[HSE06 with r2SCAN's spin-orbit shift] PbO on InSe: calculated band gap of InSe = 2.39 eV, calculated band gap of PbO = 3.56 eV
[HSE06 with r2SCAN's spin-orbit shift] CdI2/BiTeCl vdW heterojunction: calculated band gap of BiTeCl = 1.54 eV, calculated band gap of CdI2 = 3.12 eV